First-principles data

Pb3SnTi2O9 (P4mm) by r2SCAN => CBM effective mass 0.59 m₀
Na2CdSiSe4 (I-4) by PBEsol => CBM effective mass 0.22 m₀
TlCuAgInCl6 (R3) by mBJ => CBM effective mass 0.78 m₀
Rb2NaInI2Cl2 (P2/m) by r²SCAN+SOC => CBM effective mass 0.67 m₀
CsClF (I4/mmm) by PBEsol => CBM effective mass 2.07 m₀
Li2InAlSe2S2 (C2) by PBEsol => CBM effective mass 0.29 m₀
Rb2AuH5 (I4mm) by PBEsol+D3 => CBM effective mass 0.97 m₀
SrHfF6 (R-3m) by rev-vdW-DF2 => CBM effective mass 0.60 m₀